| Crystal | Symmetry | Case | Theory | Result |
|---|---|---|---|---|
| NaBi2Cl7 | P-1 | - | HSE06 hybrid DFT | computed minimum direct energy gap 4.51 eV; computed band-gap energy (incl. SOC) 3.47 eV; computed lowest direct energy gap with spin–orbit effects 3.66 eV |
| LaRhPdIn2 | P4/nmm | - | r2SCAN meta-GGA | enthalpy of formation -0.71 eV atom⁻¹ |
| CaF6Np | No. 225 | 237Np Mössbauer spectrum | r2SCAN meta-GGA | Np Mössbauer isomer shift with respect to NpAl2 -6 mm/s; neptunium nuclear quadrupole coupling e²Qq 0.00 mm/s |
| CrFe2Pt | No. 119 | - | r2SCAN meta-GGA | saturation magnetisation μ_0M_s 0.60 T; P(EF) -53 % |
| BaMgO4Si | No. 173 | - | r2SCAN meta-GGA | principal component of the electric field gradient at the magnesium site 0.88 ×10²¹ V/m²; EFG asymmetry parameter η at the Mg site 0.85; magnitude of CQ(Mg) 4.22 MHz; highest ν_NQR(Mg) 1.14 MHz; principal component of the electric field gradient at the silicon site 0.71 ×10²¹ V/m²; EFG asymmetry parameter η at the Si site 0.47 |
| IrPt2Al3 | P4/mmm | - | r2SCAN meta-GGA | computed band-gap energy (incl. SOC) 0.00 eV |
| B2NbRh5Sc2 | No. 127 | - | r2SCAN meta-GGA | bulk resistivity times mean free path along the axis where the product is largest 49.7 ×10⁻¹⁶ Ω m² |
| FePt4ZnGa2 | P4/mmm | - | r2SCAN meta-GGA | principal component of the electric field gradient at the zinc site 1.33 ×10²¹ V/m²; EFG asymmetry parameter η at the Zn site 0.00; magnitude of CQ(Zn) 3.91 MHz; highest ν_NQR(Zn) 1.17 MHz |
| LaAg2Sn | Fm-3m | - | r2SCAN meta-GGA | real dielectric function ε1(633 nm) -7.0; ε2 at 633 nm 17 |
| H6Rb4Ru | No. 167 | - | r2SCAN meta-GGA | conduction-band density-of-states effective mass 0.55 m_0; effective DOS Nc (T = 300 K) 1e+19 cm^-3; energy separation to the next conduction band 0.93 eV; effective hole mass 4.6 m_0; density-of-states mass md* for holes 7.9 m_0; Nv at 300 K 5.6e+20 cm^-3 |
| AcBrI2 | No. 63 | - | r2SCAN+rVV10 | enthalpy of formation -2.00 eV atom⁻¹ |
| BeGeNb2 | No. 11 | - | r2SCAN meta-GGA | average Bader volume of Nb 16.0 Å³; average Bader volume of Be 6.5 Å³; average Bader volume of Ge 20.4 Å³ |